Computed values

With r²SCAN+rVV10, we obtain for the F_i^0 defect in orthorhombic Mo3Se4Te4W (space group Imm2) (24-atom supercell) (remark: doubtful: the moment doesn't fit the electron count, so bands are partly filled on this k-mesh) a theoretical gap between the highest occupied and lowest unoccupied levels of 0.000 eV.
With optB88-vdW, we obtain for a 2D form of SSeTi a theoretical gap between the highest occupied and lowest unoccupied levels of 0.000 eV.
With LDA, we obtain for Sc3AlN4 (space group C2/m) a theoretical gap between the highest occupied and lowest unoccupied levels of 0.165 eV.
Calculations on a neutral Se vacancy in Sn2SeTe (space group R-3m) (28-atom cell) with PBEsol yield a theoretical gap between the highest occupied and lowest unoccupied levels of 0.000 eV.
Calculations on Bi substituting for W (next to 6 Te) in WSeTe (space group P-6m2) (1 in 8) with LDA yield a theoretical gap between the highest occupied and lowest unoccupied levels of 0.000 eV.
Calculations on vanadium replacing hafnium (site 2 of 2) in orthorhombic Hf3O8Zr (space group Amm2) (1/6 substitution) with HSEsol yield a theoretical gap between the highest occupied and lowest unoccupied levels of 2.672 eV, a M_tot per cell of 1 μ_B and a largest on-site spin moment of 0.976 μ_B.
With HSE06, we obtain for the v_Al^0 defect in orthorhombic Al2Ga5Sb7 (space group Imm2) (28-atom supercell) a theoretical gap between the highest occupied and lowest unoccupied levels of 0.000 eV.
Calculations on the Cd_Bi defect in rhombohedral BiSbSe3 (space group R3m) (-0.5% equibiaxial strain parallel to (0001), Cd doping level 7.69%) with PBE+D3(BJ) yield a theoretical gap between the highest occupied and lowest unoccupied levels of 0.000 eV.
With PBE+U, we obtain for the Ta_W defect in tetragonal MoO6W (space group P4cc) (1/4 substitution) a theoretical gap between the highest occupied and lowest unoccupied levels of 0.000 eV.
Calculations on orthorhombic Te5Zr (space group Cmcm) with vdW-DF-cx (remark: doubtful: the k-points may have missed a band edge, or a crossing of bands) yield a theoretical gap between the highest occupied and lowest unoccupied levels of 0.053 eV.
With GFN1-xTB (tight binding), we obtain for monoclinic SSe3Zr2 (space group Cm) (remark: doubtful: it relaxed to a cell whose proportions differ from the given one's by over 8%) a theoretical gap between the highest occupied and lowest unoccupied levels of 0.099 eV.
With HSE06+D3(BJ)-ATM, we obtain for the Ga_In^0 defect (site 5 of 5) in trigonal As5GaIn5Sb (space group P3m1) (48-atom supercell) a theoretical gap between the highest occupied and lowest unoccupied levels of 0.000 eV.